crystal, space group, theory, remark, result
Sr₄GeSeI₂, P2/m, r2SCAN+rVV10, doubtful: it includes the strain energy of another functional's geometry, formation energy -1.70 eV/atom
ZrPtZn₂ intermetallic, Cmcm, HSE06, -, density of states within about 0.2 eV of the Fermi level 0.252 states/eV per atom
Ru₂RhCo intermetallic, P2/m, PBEsol, -, volume 12.7 Å³/atom
Ag₂Ga₂TeSe₃, C2, HSE06, -, formation energy -0.53 eV/atom